According to r2SCAN+rVV10, C$_{26}$H$_{18}$N$_4$Ni (space group Cmc2$_1$, No. 36) (P = 4.5 GPa) has a directionally averaged hole effective mass (harmonic mean) of 1.833 m_0.
According to SG4, Pb$_4$CdSe$_2$Te$_3$ (space group R3m, No. 160) has a directionally averaged hole effective mass (harmonic mean) of 0.568 m_0.
According to HSE06+D3(BJ), C$_4$H$_8$N$_{10}$O$_8$ (space group P$\bar{1}$, No. 2) (remark: doubtful) has a directionally averaged hole effective mass (harmonic mean) of 6.613 m_0.
According to rVV10, Ne (space group Fm$\bar{3}$m, No. 225) (P = 4.5 GPa) (remark: doubtful) has a directionally averaged hole effective mass (harmonic mean) of 3.363 m_0.